* amorphous MgAl2O4, one Ne atom, at one cell's lowest site, centred 2.49 Å from the nearest atom of the undisturbed glass, closest contact Ne to Mg 2.50 Å: PBE0-D3(BJ) on r2SCAN+rVV10 geometries (remark: not checked against measurements; a learned potential made the glass) solution energy (from the free gas, negative if bound) 0.17 eV